Calculated properties

According to r²SCAN, ScTi₃C₄(111) surface in Pm3̄m has a surface energy of 1.94 J/m2.